DFT results

DFT (LDA) predicts that Zn substituting for Ni in Zr4NiGa (space group I422) (1 in 4) has an average DOS within approximately ±0.4 eV of the Fermi level of 1.123 states/eV per atom.
MS-B86bl predicts that the (001) surface of Hf2Zr2C3 (space group P-1) (5.6 Å film) (remark: doubtful: it includes the strain energy of another functional's geometry) has an E_surf of 2.04 J/m^2.
DFT-PBEsol predicts that tetragonal Sc₂ZrTiCo₄ (space group No. 123) has a mixing energy relative to ScTiCo₂ and ScZrCo₂ in the Fm-3m structure of 9.300 meV per atom.
r2SCAN+SOC gives a neutral Al-on-Pt antisite in TiPtCuAl (space group F-43m) (32-atom cell, from the pure elements) (remark: doubtful: it includes the strain energy of another functional's geometry) a ΔEf of 2.45 eV.
DFT (r2SCAN) gives Sr2CaLaTe4 (space group P2/m) a mean Sr–neighbor distance (6 nearest neighbors) of 3.320 Å.
DFT-PBEsol gives a neutral O vacancy (next to 1 Ca, 1 Mg and 2 Sc) in CaMgSc4O8 (space group R3m) (28-atom cell, from the pure elements) a ΔEf of 6.52 eV.
rVV10 predicts that the neutral manganese self-interstitial in triclinic MnI₄ (space group No. 2) (30-atom cell, Mn-rich) has a ΔEf of -1.04 eV.
DFT-PBEsol gives tetragonal CoPtNi₂(110) (space group No. 99) (3.7 Å film) a mean distance to the closest neighbouring atom of 2.355 Å, a slab thickness between the outermost nuclei of 1.925 Å and a shortest interatomic distance d_min of 2.299 Å.
PET-MAD-S 1.6 (machine-learned potential) gives trigonal RbLiPdF₆ (space group No. 149) a cell volume per atom of 16.2 A^3/atom.
hybrid DFT (HSE06) predicts that trigonal Zr₇TaC₄ (space group No. 156) has a cell volume per atom of 16.8 A^3/atom.
DFT-PBEsol gives trigonal Rb₃K₃Cd₆AsP₅ (space group No. 157) (remark: doubtful: the gap is so narrow that the bands may be inverted) an orientationally averaged effective hole mass (harmonic average) of 0.058 m_e.
hybrid DFT (HSE06) predicts that neutral niobium on the vanadium site (next to 3 C and 3 N) in trigonal Nb₃V₂CN₄ (space group No. 156) (40-atom cell) has an average DOS within approximately ±0.4 eV of the Fermi level of 0.280 states/eV per atom.
WC predicts that fluorine incorporated on the oxygen sublattice (3-fold site) in monoclinic Na₂BiSbO₄ (space group No. 5) (1 in 16) (remark: doubtful: it includes the strain energy of another functional's geometry) has a substitutional energy of -0.87 eV.
PBEsol+DMFT predicts that tetragonal Ni₅Cu(110) (space group No. 123) (5.2 Å film) has a largest paramagnetic-state d-shell local moment at long times of 0.715 μB, a maximum short-time (τ = 0) d-shell moment of 1.040 μB and a m*/m_band of 5.438.
RS-DDH predicts that germanium incorporated on the phosphorus sublattice (site 2 of 2) in triclinic Na₂CaP₂O₇ (space group No. 2) (1 in 8) (remark: doubtful) has a calculated largest energy gap near the Fermi level of 4.885 eV.
DFT-PBEsol gives the (010) surface of RuNi5 (space group Pmmn) (15.0 Å film) a vacuum work function of 4.95 eV.